Simulation summary

hydroxylated monoclinic-phase ZrO2(001) at 7.5 bridging OH per nm², reaction O-AlMe(OiPr)* + H2O → O-Al(OH)(OiPr)* + CH4 (co-reactant's ligand exchange; following O-H* + AlMe2(OiPr) → O-AlMe(OiPr)* + CH4; the grafted Al is bonded to two O and one OH of the surface), A_cell = 1.07 nm²
functional: rev-vdW-DF2//r²SCAN+rVV10
remark: not checked against measurements
E_ads before reaction (negative = bound): -0.90 eV
overall reaction energy ΔE (isolated reactants → isolated products): -0.98 eV
E_rxn at the preferred site among those considered (non-interacting reactants to non-interacting products): -1.52 eV
reaction energy ΔEr before product desorption, referenced to the separated reactants: -1.11 eV
desorption energy of the gas-phase product: 0.13 eV

MgZnO2 (Pmc21) with Sb on 3.12% of the Zn sites (6.6×10²⁰ cm⁻³), ordered alloy, periodic array of neutral dopants, at the undoped r2SCAN lattice, site symmetry m, no spin-orbit coupling
functional: TASK on r²SCAN geometries
remark: not checked against measurements; another form is close in energy, and other methods may prefer it
height of the Fermi level above the conduction band bottom in the undoped crystal with the same free-electron density and a uniform neutralising background: 0.691 eV